DFT results

r²SCAN gives w-AlN with 50% Sc on the cation sublattice, ordered as complete columns parallel to c (Al24Sc24N48 supercell, cell relaxed to zero stress, no domain walls) (remark: functionals disagree widely) an effective d33,f of a film clamped by its substrate, along c of 22.82 pm/V.